First-principles data

Compound; Case; Theory; Remark; Result
ZrO2 glass; Ba_Zr; hybrid DFT (HSE06); "this method failed its lab check; a learned potential made the glass"; "site-to-site standard deviation of the ε(0/-1) transition level relative to the valence band maximum 0.39 eV; site-to-site standard deviation of the ε(-1/-2) transition level relative to the valence band maximum 0.17 eV; site-to-site standard deviation of the ε(0/-2) transition level relative to the valence band maximum 0.19 eV"
Hf2Si2N2O5 glass; C_i; hybrid DFT (HSE06); "this method failed its lab check in oxides; a learned potential made the glass"; "site-to-site standard deviation of the ε(+3/+2) transition level relative to the valence band maximum 0.35 eV; site-to-site standard deviation of the ε(+2/+1) transition level relative to the valence band maximum 0.57 eV; site-to-site standard deviation of the ε(+1/0) transition level relative to the valence band maximum 0.44 eV; site-to-site standard deviation of the ε(0/-1) transition level relative to the valence band maximum 0.48 eV; site-to-site standard deviation of the ε(-1/-2) transition level relative to the valence band maximum 0.59 eV; site-to-site standard deviation of the ε(+2/0) transition level relative to the valence band maximum 0.37 eV"